## hafnium titanate [Cm], +2% biaxial strain in the (010) plane
r2SCAN results
remark: doubtful
electron effective mass: 5.39 m_e

## ScGa₂AlN₄ [Pm]
PBE results
electron effective mass: 0.27 m_e

## Sn₂InTaO₆ [P4/mmm]
PBE results
electron effective mass: 0.26 m_e

## YSc2In3N6 [Cm]
r2SCAN results
remark: doubtful
electron effective mass: 0.22 m_e

## Na2H2SbCl [Pm], at 3 GPa
PBE results
electron effective mass: 0.13 m_e

## NaLiSe₂ [P3m1]
PBE+D3(BJ)-ATM results
electron effective mass: 0.21 m_e

## Y2ScAlO6 [P-6m2]
PBEsol results
electron effective mass: 0.88 m_e

## MgZnO2 [P-6m2], -2.25% biaxial strain in the (10-10) plane
PBEsol results
electron effective mass: 0.25 m_e